Simulation summary

Task: estimate the r2SCAN+rVV10 result for the Ni-Pt compound NiPt₂ (P-3m1).
Answer: incompressibility 246 GPa

Task: estimate the r2SCAN+U result for the barium molybdenum oxide Ba₂MoO₅ (Pna2₁).
Answer: shear modulus μ 38 GPa and E 97 GPa